crystal, system, theory, remark, result
amorphous ZrSiO4, "reaction Si-O + NH3 → Si-NH2 + H-O of one molecule with one Si-O bond, mean over 3 typical bonds", PBE0-D3(BJ) on r²SCAN+rVV10 geometries, "barely checked against measurements; a learned potential made the glass; probably about 0.2 eV too low, to judge by coupled cluster on molecules; the search is unsure in glasses with a metal; at some sites a higher saddle may lie on the way", transition-state energy (relative to the free gas and the empty glass) 2.07 eV
amorphous CaMgSi2O6, "reaction Ca-O + NH3 → Ca-NH2 + H-O of one molecule with one Ca-O bond, at one 2.41 Å bond picked as typical, with the attacked Ca bonded to 7 O, and the leaving O to 1 Si and 3 Ca at angles of 98°, 101° and 161° to the bond", r²SCAN on r²SCAN+rVV10 geometries, "barely checked against measurements; a learned potential made the glass; other bonds change too; probably about 0.2 eV too low, to judge by coupled cluster on molecules; the search is unsure in glasses with a metal; the attacked bond doesn't fully break; includes a lasting rearrangement of the glass", transition-state energy (relative to the free gas and the empty glass) 1.66 eV
bridged organosilica glass (SiCOH) with 25% CH2 and 75% O bridges (simulated as Si32C16O48H32), "reaction Si-O + H2S → Si-SH + H-O of one molecule with one Si-O bond, for one 1.62 Å Si–O bond selected for low product energy, attacked Si coordinated by 4 O, leaving O by 2 Si, Si–O–Si angle 131°", r²SCAN+rVV10, "barely checked against measurements; the glass is a bond-switching model; probably about 0.2 eV too low, to judge by coupled cluster on molecules", transition-state energy (relative to the free gas and the empty glass) 2.35 eV; activation barrier (from the molecule's lowest state beside the bond) 2.79 eV
α-cristobalite SiO2(101) with 4.9 single silanols per nm², "reaction Mg-O-H* + AlMe3 → Mg-O-AlMe2* + CH4 (next cycle's ligand exchange; following O-H* + MgCp2 → O-Mg(C5H5)* + CpH and then O-Mg(C5H5)* + H2O → O-Mg(OH)* + CpH; the grafted Mg is bonded to two O and one OH of the surface), 1.63 nm² cell", HSE06-D3(BJ)//r²SCAN+rVV10, r2SCAN+rVV10 missed its lab check on barriers; the reference surface relaxed to a lower form; the starting fragment isn't quite the equation's; the surface rearranged as it relaxed, transition-state energy (relative to the separated reactants) -0.34 eV; reverse barrier (from the adsorbed products) 1.24 eV